zinc-blende aluminium arsenide (F-43m), interstitial Mn atom, ground-state configuration along the migration path
functional: r²SCAN
remark: not checked against measurements
principal value of the isotropic elastic dipole tensor, P, for q = +2 and EF = E_VBM (positive = expansive): 6.1 eV